When wurtzite AlN alloyed with In and Y at 8.33% and 8.33% of the cation sites, respectively (stress-free, one quasi-random Al40In4Y4N48 cell, uniform polarization reversal through the layered hexagonal structure) is calculated with GGA-PBEsol (remark: not checked against measurements), the switching barrier is 224.2 meV per formula unit, the energy of the reversed state relative to the start, with the dopants left in place is 4.6 meV per formula unit and the spontaneous polarization (half the charge switched along c) is 124.7 μC/cm².
We ran HSE06 ΔSCF on r2SCAN+rVV10 geometries on a surface Hf atom (bonded to 3 O and 4 F, and to F of the adsorbate; 2.2 Å below the adsorbate-free surface's top heavy atom) beside intact adsorbed WF6 on fluorinated (-111) surface of monoclinic HfO2 with 18.3 F atoms per nm² (coverage 0.76 per nm²) (remark: its lab check passed, but had no case like this; the surface is metastable, as it has a lower form; its calibration, in a metal, may not carry over; a bond of the surface opens; less sure for a transition metal in a compound) and found that its core-level Hf 4f7/2 binding energy (from the vacuum level of the adsorbate-free surface, calibrated to one measured line) is 25.03 eV.
We ran TASK on V_O with added N near the a-HfO2/a-SiO2 interface (5.5 Å into the amorphous HfO2 from interface 1) (remark: one site in one model; the defect moves or rebonds away from this site; includes a wider rearrangement of the stack; an unsure charge correction; the same calculation in HSE06 missed its lab check) and found that its transition level above valence band of amorphous HfO2 (+4/0) is 1.49 eV.
When wurtzite CdS (P6₃mc) in which Br replaces 6.25% of the S atoms, a dopant density of 1.2×10²¹ cm⁻³ (periodic array of neutral dopants, at the undoped r2SCAN+rVV10 lattice, no spin-orbit coupling) is calculated with HSE06 on r2SCAN geometries (remark: not checked against measurements), the Fermi level above the conduction band edge is 1.393 eV.
When zinc substituting for hafnium near the interface of amorphous HfO2 on amorphous In3GaZn2O8 (5.4 Å into the amorphous HfO2 from interface 1, at a site bonded to 6 O) is calculated with HSE (remark: one site in one model; shallow levels aren't counted), the stable charge with the Fermi level at the VBM of amorphous In3GaZn2O8 is 0.00 e and the stable charge with the Fermi level at the CBM of amorphous In3GaZn2O8 is -2 e.
When Ga_As near the interface of Al2O3-capped, cation-terminated In0.5Ga0.5As(001) (2.6 Å into the In0.5Ga0.5As from interface 1, the upper cation-terminated (001) face of In0.5Ga0.5As against Al2O3, at a site bonded to 2 Ga + 2 In) is calculated with r²SCAN (remark: one site in one model; one charge is only metastable; includes a wider rearrangement of the stack; the same calculation in HSE06 missed its lab check), the transition level above valence band of In0.5Ga0.5As (-1/-2) is 0.73 eV.
We ran r²SCAN on an O atom (neighbours Ga at 1.90 Å (which has 4 O), Ga at 1.93 Å (4 O), Ga at 1.96 Å (5 O); 2.3 Å from the defect) at an O vacancy holding one H (charge +1; as H on metal; the missing O was bonded to 3 Ga; nearest metals Ga at 1.9 Å, Ga at 1.9 Å, Ga at 2.2 Å, Ga at 3.2 Å and Ga at 3.4 Å) in Ga2O3 in the amorphous state (remark: such values missed their lab check; a learned potential made the glass) and found that its quadrupole coupling C_Q of ¹⁷O is 5.04 MHz and its field-gradient asymmetry η is 0.26.
When Al_i in amorphous Ge2As3Se5 (charge +1, mean over cells) is calculated with HSE06 on r2SCAN geometries (remark: not checked against measurements; a learned potential made the glass; a saddle is unconfirmed; the guest binds to a flaw of the glass in some cells; a lower path may be missing), the barrier to migrate 10 Å from its lowest site is 2.87 eV.
We ran GGA-PBEsol on Si substituting for Ru in a Ru(0001)/a-Al2O3/Ru(0001) stack (in the electrode's outer plane at interface 1, at a site bonded to 1 O + 9 Ru, 10.5×10¹³ per cm²) (remark: one site in one model; only its sign was checked against measurements) and found that its shift of the electron barrier (positive if the effective work function rises) is -0.08 eV.
When the gas-phase formation of Pt(CH3CH2O)Cl(CO)2 and HCl from PtCl2(CO)2 and CH3CH2OH by protonolysis is calculated with CCSD(T)//ωB97X-D3(BJ) (remark: the same calculation in ωB97M-V missed its lab check on transition metals' reaction enthalpies), the reaction enthalpy at 298 K is 66.6 kJ/mol.
When the gas-phase formation of GeI4 and H2 from GeHI3 and HI by protonolysis is calculated with PBE0-D3(BJ)//ωB97X-D3(BJ) (remark: the same calculation in ωB97M-V missed its lab check on activation energies), the activation enthalpy at 298 K (from separated reactants, singlet path) is 153.0 kJ/mol.
We ran DFT-LDA on La-doped tetragonal (P42/nmc) HfO2 with La on 6.25% of cation sites and compensating vacancies on 1.56% of O sites (clamped to the polar phase's (111) plane at 0% biaxial strain, in its own lowest orientation, one quasi-random Hf30La2O63 cell) (remark: the same calculation in r2SCAN+rVV10 missed its lab check; the tetragonal cell is distorted, and is tetragonal only on average) and found that its energy relative to the polar Pca21 film is 20.9 meV per formula unit.
We ran GGA-PBEsol on ZrO2 in the antipolar Pbca structure with a cation-site Ce doping level of 12.5% (clamped to the polar phase's (001) plane at 0% biaxial strain, in its own lowest orientation, one quasi-random Zr28Ce4O64 cell) (remark: not checked against measurements) and found that its energy relative to the polar Pca21 film is -1.2 meV per formula unit.
We ran rev-vdW-DF2//r2SCAN+rVV10 on the reaction Zr* + 4 F* + 3 Si(CH3)3(OCH3)(g) → Zr vacancy + ZrF(OCH3)3(g) + 3 SiF(CH3)3(g) at a top Zr atom (originally bonded to 6 F) on ZrF4 (amorphous) (1.39 nm² cell) (remark: r2SCAN+rVV10 missed its lab check on which materials etch; one site of one small amorphous model) and found that its overall reaction energy per atom removed is 2.14 eV.
We ran TASK on a-La2O3/a-SiO2 interface with a nearby oxygen vacancy (1.5 Å into the amorphous La2O3 from interface 2, at a site bonded to 4 La) (remark: one site in one model; a metastable level in HSE06; a nearby site is lower; a lower state of another sort isn't counted; not converged with the cell's size; a lower structure may be missing; the same calculation in HSE06 missed its lab check) and found that its transition level above valence band of amorphous La2O3 (+2/0) is 3.22 eV.
When a C atom (in C3H9Si; bonded to 3 H and Si; one of 3 alike) of reacted SiMe3Cl (split into C3H9Si (on O) and Cl (on W)) on W(110) with half a monolayer of O adsorbed at three-fold hollows in a (2×1) pattern (coverage 0.88 per nm²) is calculated with PBEsol ΔSCF on r2SCAN+rVV10 geometries (remark: not checked against measurements; other products may be lower), the core-level C 1s binding-energy shift (relative to C bonded to 3 H and Si in gaseous SiMe3Cl, after adding the adsorbate-free surface's work function) is -0.92 eV.
We ran rev-vdW-DF2 on H2* → 2 H* on F-precovered Ru(0001) (11.8 F/nm²) (1.02 nm² cell) (remark: this method missed its lab check on clean surfaces' barriers; it binds differently on the clean surface) and found that its energy of the transition state less that on the clean surface, both relative to the gas is 1.00 eV.
We ran HSE on Ga on Si's site next to N on O's site in α-quartz SiO2 (P3221) (in its lowest form at each charge) (remark: not checked against measurements) and found that its transition level above valence band (0/-1) is 2.96 eV, its pressure coefficient of the transition level's height above the valence band (0/-1) is -18 meV/GPa and its pressure coefficient of the transition level's depth below the conduction band (0/-1) is 123 meV/GPa.
When a Ga atom (bonded to 6 O; 3.74 Å from the defect) at an O vacancy holding two H (charge +2; as one H on metal and a hydroxyl; the missing O was bonded to 2 In and 2 Ga; nearest metals Ga at 1.9 Å, In at 2.2 Å, In at 2.3 Å, Ga at 3.3 Å and Ga at 3.5 Å) in amorphous In-Ga oxide (In:Ga = 2:1) is calculated with HSE06 on r2SCAN geometries (remark: such values missed their lab check; a learned potential made the glass), the quadrupole coupling C_Q of ⁷¹Ga is -20.8 MHz.
We ran B3LYP-D4/C-PCM on the third intermediate in the aqueous cleavage of the Si-As bond of SiF3-AsH2 (a cluster model of arsenic-doped silicon) by OH⁻ (3 further explicit waters, etchant at 1 mol/L, associative path; at this point: with the bond broken and a new group on the center) and found that its Si-As distance (bond to the leaving group) is 4.493 Å, its Si-O distance (new bond) is 1.556 Å and its angle between the new bond and the bond to the leaving group is 77 degrees.
We ran PBEsol on HSE06 geometries on Si substituting for Y in cubic Y2O3 (charge 0, spin 1/2, on the Y site with 6 O at a mean 2.28 Å, about C1 symmetry, nucleus: O with 4 Y at 2.25 to 2.30 Å, 4.2 Å from the atom with the most spin) (remark: this charge is never the stable one) and found that its isotropic ¹⁷O hyperfine coupling a is -8.13 MHz, its axial ¹⁷O hyperfine coupling b (A∥ = a + 2b) is -1.58 MHz, its quadrupole coupling eQVzz/h of ¹⁷O is -0.82 MHz and its net spin on the atom (in its Voronoi cell) is 0.034 electrons.
We ran G0W0@ωB97X-D3(BJ)//ωB97X-D3(BJ) on gaseous 4-MeOC6H4NH2 (name: 4-methoxyaniline) (remark: not checked against measurements) and found that its binding energy of occupied level 19 (counted from the highest, with levels of like energy grouped) is 22.1 eV, its binding energy of occupied level 20 (counted from the highest, with levels of like energy grouped) is 23.5 eV, its binding energy of occupied level 21 (counted from the highest, with levels of like energy grouped) is 25.9 eV, its binding energy of occupied level 22 (counted from the highest, with levels of like energy grouped) is 28.3 eV and its binding energy of occupied level 23 (counted from the highest, with levels of like energy grouped) is 32.2 eV.
When the reaction chd* → cyclo[CH2CHCHCHCHCH]* + H* on Ir(111) precovered with 2.5 Me-amd per nm² (1.61 nm² cell, Me-amd: N,N'-dimethylacetamidinate, chd: 1,3-cyclohexadiene) is calculated with harmonic transition-state theory on r2SCAN+rVV10//rev-vdW-DF2 (remark: the same calculation in rev-vdW-DF2 missed its lab check on clean surfaces' barriers; any barrier to entering the layer is left out; may be too fast, as any rise to the separated fragments isn't counted), the log10 of the reaction probability per collision from the gas (300 °C, if the layer doesn't block it) is 0.0.
When an atomic F adlayer on the Co/Si-terminated CoSi(100) surface (5.1 F atoms/nm²) is calculated with RPBE on rescaled rev-vdW-DF2 geometries (remark: the same calculation in rev-vdW-DF2 missed its lab check on pure metals; the clean slab may be magnetic), the mean adsorption energy per F atom (F taken from gaseous HF minus ½ H2, negative if exothermic) is -0.91 eV.